Computed values

We ran PBEsol+D3 on LaAgOSe (space group P4/nmm) (uniaxial strain ε = -2% along [001]) and found that its average volume per atom is 19 Å³/atom. We ran DFT-r2SCAN on CuAlTe2 (space group R-3m) and found that its average volume per atom is 22 Å³/atom.